First-principles data

N at the Σ5 (210)[001] symmetric tilt grain boundary in fcc Ir (interstitial, 3.03 solute atoms per nm²) was studied in r2SCAN meta-GGA (remark: the solute changed the boundary's structure), where its nearest-neighbour N–Ir spacing (minimum) equals 1.96 Å, its net Bader charge of the N solute atom equals -0.86 e and its expansion normal to the boundary relative to the clean boundary equals 0.15 Å.